First-principles data

* Y2Cu2O5 (C2/m), (100) surface, 11.5 Å film: DFT-PBEsol work function 4.98 eV
* K2BC3N3 (Fdd2, #43), O substitutional on N (ON) (5-fold site), site fraction 1/12: DFT-PBEsol substitution energy -0.69 eV